DFT results

ordered W₀.₅Mo₀.₅S₁.₂₅Se₀.₇₅, 2D sheet, uniaxial strain εyy = +3.6%, y in-plane and ⊥ shortest lattice vector
functional: LDA
hole conductivity effective mass (directional harmonic mean): 2.385 m₀

ordered BaZr₀.₅Ti₀.₅O₃ (P4/mmm), +2% (001) biaxial strain, out-of-plane dimension fixed
functional: PBE
remark: doubtful
hole conductivity effective mass (directional harmonic mean): 1.351 m₀

ordered Cd₀.₈₇₅Zn₀.₁₂₅Se (P3m1)
functional: PBEsol
hole conductivity effective mass (directional harmonic mean): 0.171 m₀

ZnPbS₂ (Cm)
functional: rev-vdW-DF2
hole conductivity effective mass (directional harmonic mean): 0.446 m₀